First-principles data

| compound | system | functional | remark | -1/-2 trap level above the Si0.5Ge0.5 valence band edge [eV] |
|---|---|---|---|---|
| Ge vacancy with added 2 H near the interface of pseudomorphic Si0.5Ge0.5 on Si(001) | distance from interface 1 into the Si0.5Ge0.5: 3.5 Å | DFT (r2SCAN) | one site in one model; one charge is only metastable; the same calculation in HSE06 missed its lab check | 0.91 |